First-principles data

Crystal & Symmetry & Case & Theory & Result \\
\hline
Li4MgZnSiGeO8 & Pm & at 4.5 GPa & PET-OMat-S (machine-learned potential) & volume 10.3 Å³ per atom \\
PtO2 & - & sheet & PW91 & lowest optical phonon at the zone centre (negative if imaginary) 492.2 cm⁻¹ \\